DFT results

ωB97M-V/SMD//B3LYP-D4 gives the aqueous cleavage of the Si-O bond of Si(OH)3-OAl(OH)3⁻ (a cluster model of a silicate of Al) by acid hydrolysis with H3O⁺ (3 further explicit waters, etchant at 1 mol/L, associative path) (remark: this method missed its lab check; includes the metal's uptake of water; the metal may hold too few waters; forms with a further bridge, which can be much lower, were left out) a ΔGIM relative to the sum of the isolated reactants (adduct intermediate, T = 25 °C) of 45.7 kJ mol⁻¹, a ΔG(TS2, Si–O cleavage + 2 H transfers) vs. separated reactants at 25 °C of 63.4 kJ mol⁻¹ and a Gibbs free energy change from the separated reactants to the product complex at 25 °C of 1.8 kJ mol⁻¹. r2SCAN+rVV10 gives the etch step *PH2 + *PH → *P + PH3(g) (PH3 forming from PH2 and a neighbouring PH; once the site has reacted with 3 HCl) on InP(110) at zero adsorbate coverage (1.47 nm² supercell) (remark: the reference surface relaxed to a lower form; the saddle covers only a later part of the step) a r(P-H) at the TS, bond formed of 1.73 Å, a P-H separation at the saddle point (bond broken in the reaction) of 1.73 Å, a P-In interatomic distance at the saddle point, shorter of two bonds the reaction breaks of 2.57 Å, a P–In distance at the saddle point, longer of two bonds broken by the reaction of 4.66 Å and a lower bound on the imaginary frequency of the first-order saddle point of 748 cm-1. HSE06 on r2SCAN geometries gives heavily tellurium-doped AlN (P63mc, 2.78% of the nitrogen replaced, 1.3×10²¹ dopant atoms/cm³) (periodic array of neutral dopants, undoped r2SCAN lattice, site symmetry m, no SOC) (remark: not checked against measurements) a calculated EC − EV of the undoped host of 5.582 eV and a calculated eigenvalue gap between occupied and empty bands of the doped system on the k-mesh used of 1.427 eV. RPBE//r2SCAN+rVV10 gives the etch step *Ga + *SbH2 + HCl(g) → *Ga-Cl + SbH3(g) (HCl turning SbH2 into SbH3; once the site has reacted with 2 HCl) on uncovered GaSb (110) crystal face (cell area 1.58 nm²) (remark: not checked against measurements; a higher saddle may lie on the way; the saddle covers only a later part of the step; the saddle covers only part of the step) a reverse activation energy relative to the adsorbed products of 0.16 eV. r2SCAN on r2SCAN+rVV10 geometries predicts that a Br atom (in Br2Ti; bonded to Ti; accepting an H bond from O; one of 2 alike) of the adsorbed product of the step O-H* + O-TiBr3* → (O)2TiBr2* + HBr (earlier: TiBr4 binds at O-H and loses Br as HBr) on OH-terminated anatase TiO2(001) (4.7 terminal OH nm⁻²) (at a coverage of 0.78/nm²) (remark: the real surface's full reconstruction is left out; the product may have lower forms) has a ground-state QTAIM charge of Br of -0.53 e, a final-state Bader charge of Br, including the core-hole charge of 0.14 e and a Bader electrons gained by the adsorbate upon core-hole creation (overestimates the charge transfer) of 0.26. B3LYP-D4/C-PCM with no outer waters predicts that Bi(C2H3N3)2(H2O)6³⁺ (aq) (square antiprismatic, singlet, ligand bound by 2 ring N, protonated at ring N ×2; ligand, in any protonation state: 1,2,4-triazole) has a shortest bond length from Bi to the ligand's ring N of 2.475 Å, a longest bond length from Bi to the ligand's ring N of 2.483 Å, a shortest Bi–OH2 bond length of 2.492 Å and a longest Bi–water bond distance of 2.606 Å. r2SCAN+rVV10 predicts that the reaction Cl(g) → Cl(surface) on initially bare 4H-SiC(11-20), after adsorbing 1.9 Cl per nm² (1.07 nm² cell) (remark: this method missed its lab check on metals) has a mean ΔE_rxn from zero up to this coverage of -3.78 eV. r2SCAN+rVV10 predicts that the band of the rock of CH2 bonded to C and two Ru (one mode per cell) at the reacting site after the step ZnEt2 → ZnEt* + Et* on (2×2)-O/Ru(0001), 0.25 ML in hcp hollow sites (1.0 nm² surface cell) (remark: not checked against measurements; the product may have lower forms) has an IR intensity per cell with the field normal to the surface of 1.2 km/mol. r2SCAN+rVV10 gives a near-interface Si dangling bond with Si-Ge, Si-O and Si-Si back bonds in the stack of SiO2 on Si0.5Ge0.5(001) biaxially strained to match Si (0.7 Å into the Si0.5Ge0.5 from interface 2, total charge 0, reaction: Si-H + HF → Si-F + H2) (remark: one path at one site in one model; not checked against measurements) an E_rel of the initial state (ref. charge-neutral passivated site alone and free HF) of -0.17 eV, a relative energy of the transition structure (zero: neutral passivated defect alone + gaseous HF) of 1.02 eV and a reaction energy from isolated reactants to isolated products of -1.18 eV. HSE06 on r2SCAN geometries predicts that an O atom (bonded to 4 In; 2.93 Å from the defect) at an O vacancy (charge 0; the missing O was bonded to 3 In and 1 Zn; nearest metals In at 2.0 Å, In at 2.1 Å, In at 2.5 Å, Zn at 2.8 Å and In at 3.0 Å) in indium zinc oxide (amorphous, 2 In per 1 Zn) (remark: such values missed their lab check; a learned potential made the glass; it may ionize in a larger cell) has a ¹⁷O NMR quadrupolar coupling parameter C_Q of 1.63 MHz. PBEsol ΔSCF on r2SCAN+rVV10 geometries predicts that a C atom (in CO; bonded to O, and to 3 Cu of the surface) of the adsorbed product of the step W(CO)6 → W(CO)5* + CO* on bare Cu(111) surface (at a coverage of 1.14/nm²) (remark: its lab check passed, but had no case like this; the product may have lower forms) has a C 1s core-level binding energy (CLBE, Fermi-level reference, aligned to one measured peak) of 285.75 eV. r2SCAN+rVV10 with HSE06 band edges predicts that cadmium-site platinum in hexagonal cadmium sulphide (remark: such peaks were too low in GaN) has a peak emission energy Eem for electron capture at charge +1 (if radiative) of 0.99 eV.